First-principles data

1. C<sub>14</sub>H<sub>18</sub>Cu<sub>2</sub>N<sub>2</sub>O<sub>14</sub> (1-10) in P-1, no. 2, O (out of CO) termination above H (out of 3 H), a half layer of H, a half layer of O, a half layer of C, a half layer of O, a half layer of H, 2 H (out of 3 H), CO, C (out of CO) and C<sub>2</sub>H<sub>2</sub>, from the bulk band edges: r2SCAN+rVV10 EA 5.24 eV
2. chalcopyrite CuAlTe<sub>2</sub> (102), CuAlTe<sub>2</sub> termination above CuAlTe<sub>2</sub>, from the bulk band edges: HSE06 EA 3.12 eV
3. ordered CdGeAs<sub>1.5</sub>P<sub>0.5</sub> (110) in C2, no. 5, a half layer of As termination above Cd, from the bulk band edges: HSE06 EA 3.80 eV
4. Cd<sub>2</sub>OS (001) in I-42d, no. 122, a half layer of Cd termination above OS, from the bulk band edges: r²SCAN EA 5.02 eV
5. CaPdTeO6 in P-31c, (10-10) surface, ending in Pd (out of PdTe) over half a plane of O, half a plane of O, Te (out of PdTe) and Ca2O4, from the bulk band edges: HSE06 EA 3.44 eV
6. Y<sub>2</sub>ZnO<sub>4</sub> (311) in C2/m, no. 12, ZnO (out of Y<sub>2</sub>ZnO<sub>4</sub>) termination above Y<sub>2</sub>O<sub>3</sub> (out of Y<sub>2</sub>ZnO<sub>4</sub>) and Y<sub>2</sub>ZnO<sub>4</sub>, from the bulk band edges: HSE06 EA 2.01 eV
7. Sr<sub>3</sub>CrTi<sub>2</sub>O<sub>9</sub> (10-10) in P-3m1, no. 164, a half layer of O termination above SrTiO, from the bulk band edges: HSE06 EA 5.26 eV
8. La<sub>3</sub>CuO<sub>2</sub>S<sub>3</sub> (013) in Pnma, no. 62, O termination above CuO, from the bulk band edges: HSE06 EA 2.38 eV
9. La2NiO4 in I4/mmm, (001) surface, ending in O over La, from the bulk band edges: r2SCAN+U EA 2.20 eV
10. ZnSnP<sub>2</sub> (100) in P-4m2, no. 115, a half layer of SnP termination above ZnP, from the bulk band edges: HSE06 EA 4.14 eV [observed: ZnSnP2 (chalcopyrite, I-42d): electron affinity = 4.25 eV]
11. stannite Cu2CdSiTe4 in I-42m, (101) surface, ending in half a plane of Cd over Te, from the bulk band edges: r2SCAN+rVV10 EA 4.05 eV
12. BaNi<sub>2</sub>(PO<sub>4</sub>)<sub>2</sub> (0001) in R-3, no. 148, a half layer of Ba termination above O, from the bulk band edges: r2SCAN+U EA 0.70 eV
13. BaAl<sub>2</sub>Se<sub>4</sub> (100) in P4/nbm, no. 125, 2 Se termination above BaAl<sub>2</sub>, from the bulk band edges: HSE06 EA 2.79 eV
14. Mg<sub>2</sub>Ta<sub>2</sub>O<sub>7</sub> (001) in P-1, no. 2, O termination above O and Ta, from the bulk band edges: HSE06 EA 3.32 eV
15. thortveitite-type Ca<sub>2</sub>As<sub>2</sub>O<sub>7</sub> (010), Ca termination above 2 O, from the bulk band edges: HSE06 EA 1.41 eV
16. MgZnMnF<sub>6</sub> (10-11) in P-31c, no. 163, F termination above Zn and F, from the bulk band edges: r2SCAN+U EA 2.80 eV
17. SrIrTeO<sub>6</sub> (0001) in P312, no. 149, a half layer of IrTe termination above 3 O, from the bulk band edges: r²SCAN EA 5.18 eV
18. GaV<sub>2</sub>O<sub>6</sub> (010) in Cm, no. 8, GaV<sub>2</sub>O<sub>6</sub> termination above GaV<sub>2</sub>O<sub>6</sub>, from the bulk band edges: r2SCAN+U EA 4.89 eV
19. KBiP2S7 in P21/c, (010) surface, ending in S over KS, from the bulk band edges: r2SCAN+rVV10 EA 3.22 eV
20. Ni<sub>2</sub>Sc<sub>2</sub>O<sub>7</sub> (100) in Fd-3m, no. 227, a half layer of Ni<sub>2</sub>Sc<sub>2</sub> termination above O, from the bulk band edges: r2SCAN+U EA 6.22 eV
21. VSbO<sub>5</sub> (100) in C2/c, no. 15, O termination above O and VSbO, from the bulk band edges: r²SCAN EA 6.30 eV
22. tetragonal PdK2RbF5 in P4/mbm, (101) surface, F termination above F, RbPd (out of RbPdF) and F, from the bulk band edges: r²SCAN EA 3.93 eV
23. CuBe<sub>2</sub>GaSe<sub>4</sub> (110) in I-42m, no. 121, Be<sub>2</sub>Se<sub>2</sub> termination above CuGaSe<sub>2</sub>, from the bulk band edges: HSE06 EA 3.29 eV
24. Sr<sub>2</sub>NiMoO<sub>6</sub> (001) in I4/m, no. 87, NiMoO<sub>4</sub> termination above Sr<sub>2</sub>O<sub>2</sub>, from the bulk band edges: r2SCAN+U EA 3.80 eV